Calculated properties

* InAl3Sb4 (space group No. 156), carriers: holes: a model fitted to full electron-phonon transport (PBEsol, on bands fitted to HSE06's, with spin-orbit coupling) peak directionally averaged thermoelectric power factor for holes, predicted by a model fit to full matrix elements 14 μW/(cm K²)
* Ca4HoO(BO3)3 (space group No. 8): r2SCAN (remark: 4f moments left out) total magnetic moment per atom 0.0 μ_B/atom
* Nd6WO12 (space group No. 148), temperature: 300: Boltzmann equation in r2SCAN r2SCAN direction-averaged lattice thermal conductivity κ_L at 300 K 3.87 W/m·K, smallest eigenvalue of the κ_L tensor at 300 K (r2SCAN-BTE) 3.54 W/m·K, lattice thermal conductivity anisotropy ratio κ_max/κ_min at 300 K (BTE, r2SCAN) 1.27, mean phonon Γ/ω (r2SCAN, 300 K) 2.7 %, wave-like tunneling fraction of the lattice thermal conductivity at 300 K from the Boltzmann transport equation with r2SCAN 11.12 %
* La2PbSe (space group No. 123): r2SCAN with the coupling to phonons linear specific heat coefficient at the r2SCAN level 2.19 mJ/(mol K²)
* Ru2B3 (space group No. 194), spin-orbit: if heavy: isotropic Eliashberg theory in r2SCAN T_c (iso. Eliashberg, r2SCAN, incl. any SOC correction) 0.0 K
* ScHf3N4 (space group No. 221): r2SCAN K_0 268 GPa
* SrGd2ThAs4 (space group No. 13): r2SCAN volumetric mass density 7.06 g/cm^3, energy above the convex hull of competing phases 25 meV/atom, cohesive energy E_c 5.06 eV atom⁻¹
* AlHf3S6 (space group No. 12): r2SCAN+rVV10 K_0 63 GPa
* AlIrO3 (space group P63/mmc): HSE06 average volume per atom 10 Å³/atom
* SiAsTe (space group No. 52), temperature: 600, bands: hse06, carriers: electrons, doping: 19: strained cells' levels (r2SCAN, without spin-orbit coupling) deformation potential constant E_1 for electrons 2.0 eV
* Cs3Bi2V3O12 (space group Cc), (010) surface: r2SCAN surface formation energy 0.3 J m-2
* calcite-type AlBO3 (space group R-3c), temperature: 300, grain: 20: r2SCAN LTC in the direction of easiest heat flow at 300 K from the phonon Boltzmann equation at the r2SCAN level 45.18 W/m·K, directionally averaged lattice thermal conductivity κ_l at 300 K for a monoisotopic composition (Peierls–Boltzmann equation, r2SCAN) 44.94 W/m·K, 4-phonon to total scattering rate ratio for heat-carrying modes (phonon BTE, r2SCAN, 300 K) 3.3 %, phonon mean free path at 50% cumulative lattice thermal conductivity at 300 K (BTE, r2SCAN) 36.4 nm, aa component of the lattice thermal conductivity tensor at 300 K (BTE with r2SCAN force constants) 45.18 W/m·K, lattice thermal cond. κ_latt ∥ b (T = 300 K, r2SCAN, Boltzmann eq.) 45.18 W/m·K
* 3C-Ag: r2SCAN volumetric mass density 10.36 g/cm^3, energy above the convex hull of competing phases 2 meV/atom, cohesive energy E_c 2.87 eV atom⁻¹, N(E_F) 0.26 per eV per atom; vs experiment: density = 10.5 g/cm³ (bulk), cohesive energy = 3 eV per atom (fcc)
* Na3BaCa3(10-11) slab (space group No. 187): r2SCAN surface formation energy 0.4 J m-2
* Sc2MgB6 (space group P6/mmm), spin-orbit: if heavy: phonons alone in r2SCAN, at 300 K intrinsic (phonon-limited) resistivity ρ at 300 K 13.68 uOhm cm, electronic mean free path ℓ at T = 300 K from r²SCAN, with any spin–orbit coupling correction included 14.1 nm
* CsKHgBr4 (space group No. 62): a learned potential, harmonic, on a structure that the potential relaxed and DFT didn't lowest Γ-point optical phonon frequency from a machine-learned potential (negative if imaginary) -31 cm-1, ML-potential frequency of the top Gamma-point phonon excluding the LO shift 192 cm-1, lowest phonon frequency at cell-doubling wavevectors from a machine-learning potential (negative if imaginary) -29 cm-1, most negative phonon frequency (MLIP, 0 if no imaginary modes) -31 cm-1, highest phonon wavenumber calculated with a machine-learning force field 201 cm-1